Simulation summary

Q: What does DFT (r2SCAN) give for the (101) surface of RhPdBi4 [P4/mmm] (15.4 Å film)?
A: The mean distance to the nearest neighbour is 2.866 Å, the distance between the film's outermost nuclei is 13.58 Å and the shortest distance between two atoms is 2.812 Å.

Task: estimate the hybrid DFT (HSE06) result for BaPdSnSi$_{2}$ [I4mm].
Answer: density of states within about 0.4 eV of the Fermi level 0.298 states/eV per atom

Task: estimate the SCAN+rVV10 result for La2Ti2SiO9 [C2/m] (remark: doubtful: it includes the strain energy of another functional's geometry).
Answer: formation energy -3.66 eV/atom

Q: What does hybrid DFT (HSE06) give for a (110)-oriented CaCuBi surface [F$\bar{4}$3m] (4.7 Å slab)?
A: The calculated band gap is 0.27 eV.

Q: What does DFT-PBEsol give for aluminum on the germanium site (Al$_\text{Ge}$) in Ti$_{2}$Ge [I4/mcm] (site fraction 1/8)?
A: The substitution energy is 1.26 eV.

Q: What does MACE-MPA-0 (machine-learned potential) give for PtNi$_{2}$CuAl$_{4}$ [P4mm]?
A: The bulk modulus is 168 GPa.

Task: estimate the r2SCAN+rVV10 result for silicon on the antimony site (Si$_\text{Sb}$) (site 3 of 3) in InAl$_{5}$As$_{3}$Sb$_{3}$ [P3m1] (site fraction 1/9) (remark: doubtful: it includes the strain energy of another functional's geometry).
Answer: substitution energy 0.83 eV

Task: estimate the MACE-MPA-0 (machine-learned potential) result for CrNi$_{5}$Zn$_{4}$ [P4/mmm] (remark: without LO-TO splitting).
Answer: highest zone-center phonon 249 cm-1

Task: estimate the r2SCAN+D3(BJ) result for a sheet of Zr2SeTe3 [Pm] (2 layers).
Answer: mean distance to the nearest neighbour 2.794 Å, height between the outermost atoms 10.30 Å and mean spacing of the layers 6.685 Å

Q: What does r2SCAN+rVV10 give for tellurium on the copper site (Te$_\text{Cu}$) in chalcopyrite CuBSe$_{2}$ [I$\bar{4}$2d] (site fraction 1/10)?
A: The net spin moment of the cell is 1 μB and the largest spin moment on one atom is 0.298 μB.

Task: estimate the r2SCAN+SOC result for a neutral missing tantalum atom (Va$_\text{Ta}$) in HfTaV$_{2}$Ge$_{2}$ [P4mm] (24-atom cell, chemical potentials of the pure elements) (remark: doubtful: it includes the strain energy of another functional's geometry).
Answer: formation energy 2.76 eV

Task: estimate the MACE-MPA-0 (machine-learned potential) result for bismuth on the tin site (Bi$_\text{Sn}$) (site 2 of 4) in TaSn$_{4}$S$_{6}$Se$_{4}$ [P3m1] (site fraction 1/12) (remark: doubtful: it includes the strain energy of another functional's geometry).
Answer: substitution energy 0.87 eV